compound; theory; result
vapor-phase conversion of AlH2(C2H5) and SiH4 into AlH3 and SiH3CH2CH3 by exchange of ligands; ωB97X-D3(BJ); "Al-H distance (new bond in the first product) 1.59 Å; Al-H Mayer bond order (new bond in the first product) 0.95; Hirshfeld charge on the Al in the first product 0.49 e; Si-C distance (new bond in the second product) 1.87 Å; Si-C Mayer bond order (new bond in the second product) 1.06; Hirshfeld charge on the Si in the second product 0.30 e"
gas-phase ligand exchange AlH(CH3CH(CH3)O)(CH3) + BH3 → AlH2(CH3CH(CH3)O) + BH2CH3; ωB97X-D3(BJ); "Al-H distance (new bond in the first product) 1.58 Å; Al-H Mayer bond order (new bond in the first product) 0.96; Hirshfeld charge on the Al in the first product 0.55 e; B-C distance (new bond in the second product) 1.56 Å; B-C Mayer bond order (new bond in the second product) 1.16; Hirshfeld charge on the B in the second product 0.18 e"